Simulation summary

hybrid DFT (HSE06) predicts that Fe2PtNiN (space group P4/mmm, #123) (at 10 GPa) (remark: doubtful: the cells may be in different spin or electronic states, so their differences needn't come from the stated change) has a density of states within about 0.2 eV of the Fermi energy of 0.245 states/eV per atom, a spin polarisation of the electronic states near the Fermi level of -41.52 %, a Hill-averaged shear modulus GH of 105.9 GPa, an E_Hill of 275.1 GPa, a C11 of 392.4 GPa and a C12 of 137.8 GPa.
r²SCAN+rVV10 gives W2V2STe7 (space group P3m1) a magnetization M of 0.16 μB/atom.
DFT-PBEsol predicts that Ta2TiSiC4 (space group P3m1) (P3m1 order with 40% unlike pairs) has a density of states within about 0.4 eV of the Fermi energy of 0.405 states/eV per atom.
DFT (r2SCAN) predicts that Nb5Au2 (space group I4/mmm, #139) has a V/N of 17.8 Å³ per atom.
DFT-PBEsol gives BiPTe2S4 (space group P1, #1) (remark: doubtful) a mh* (harmonic average over directions) of 0.896 mₑ.
r²SCAN+D4 predicts that C34H24Te2 (space group C2/c) has a ΔHf of 0.04 eV/atom.
AK13 gives HgZn3S2Te2 (space group R3m, #160) a calculated min. direct gap of 0.490 eV.
DFT-PBEsol predicts that MgTiCu4 (space group F-43m) has a density of states within about 0.2 eV of the Fermi energy of 0.575 states/eV per atom.
DFT (r2SCAN) predicts that Co2Ga2Ge (space group P-3m1) (-2% biaxial strain in the (0001) plane) has a V/N of 12.9 Å³ per atom.
r²SCAN+SOC predicts that Mg3S2Se (space group R3m, #160) has a mh* (harmonic average over directions) of 0.729 mₑ.
PET-OMAD-S+D3(BJ) (machine-learned potential) gives GaAlS3 (space group Cmc2_1, #36) (-0.75% biaxial strain in the (010) plane) a strain-induced change in total energy of 1.217 meV per atom and a half-trace of the in-plane stress tensor (compression negative) of -1.432 GPa.
r²SCAN+D3(BJ) predicts that CIN (space group R3m) has a calculated min. direct gap of 4.771 eV.
DFT (LDA) gives AlGaTe2 (space group P4/nmm, #129) (-1.5% biaxial strain in the (001) plane) a calculated bandgap of 0.00 eV.
DFT (r2SCAN) gives ScIn2Te4 (space group Imma, #74) a ΔHf of -0.73 eV/atom.
DFT (r2SCAN) predicts that PbSi6CGe6 (space group Cm) (+0.5% biaxial strain in the (001) plane) has a strain-induced change in total energy of 0.546 meV per atom and a half-trace of the in-plane stress tensor (compression negative) of 0.922 GPa.
DFT (r2SCAN) predicts that Zr3VTa6Si8 (space group P1, #1) (remark: doubtful) has a max. atomic spin moment ms of 1.771 μ_B.
DFT (r2SCAN) gives MoTi2NbN4 (space group R3m, #160) a ΔHf of -1.33 eV/atom.
DFT (r2SCAN) gives BaAg2CuF8 (space group I-4, #82) (at 5 GPa) a V/N of 13.0 Å³ per atom.
DFT-PBEsol predicts that As2O2Se (space group I4/mmm, #139) (remark: without LO-TO splitting) has a highest-frequency Γ mode without LO–TO splitting of 454 cm-1.
SevenNet-0 (machine-learned potential) gives TiPdGe (space group Pnma, #62) a ΔHf of -0.75 eV/atom.
DFT (r2SCAN) predicts that Ge2Si (space group P6_3/mmc, #194) has a V/N of 17.4 Å³ per atom.
DFT (r2SCAN) predicts that Mo2NiCuAl6 (space group Amm2, #38) has a lattice parameter along the a axis of 4.369 Å, a lattice parameter b of 4.380 Å, a c-axis lattice parameter of 14.65 Å, a mass density of 5.638 g/cm^3 and a mean NN distance of 2.578 Å.
hybrid DFT (HSE06) gives V6WSi (space group Pm-3, #200) a lowest zone-centre optic mode frequency (negative when imaginary) of 117.7 cm-1.
DFT-PBEsol predicts that Pt2NiAl3 (space group I-42d, #122) has a V/N of 16.4 Å³ per atom.
hybrid DFT (HSE06) predicts that CuFeBr2I2 (space group P1, #1) (+1% biaxial strain in the (001) plane) (remark: doubtful) has an electron band mass of 7.39 mₑ.
HSE06+D3(BJ) gives CH3N3O2S (space group P-1) (remark: doubtful: it includes the strain energy of another functional's geometry) a ΔHf of -0.24 eV/atom.
DFT-PBEsol gives Ga3B3P2Sb4 (space group Cm, #8) a calculated bandgap of 0.00 eV.
r²SCAN+D3(BJ) gives C4H12CdI2N4Se4 (space group Fdd2, #43) a calculated bandgap of 2.25 eV.
In the lab, KHS (R-3m) shows a density of 1.69 g/cm³. DFT-PBEsol predicts that KHS (space group Pmc21) has a mass density of 1.302 g/cm^3, a mean NN distance of 1.954 Å, a lattice parameter along the a axis of 8.450 Å, a lattice parameter b of 4.669 Å, a c-axis lattice parameter of 9.330 Å and a mean bond length between the K site and its 4 nearest neighbours of 3.151 Å.
DFT (r2SCAN) gives Sr2PdCoSi2 (space group P-4m2, #115) a magnetization M of 0.13 μB/atom.
TASK predicts that Li2TlAsS4 (space group I-42m, #121) has an electron band mass of 0.96 mₑ.
DFT (r2SCAN) gives Zr4SnC2Se (space group P-6m2, #187) a ΔHf of -1.16 eV/atom.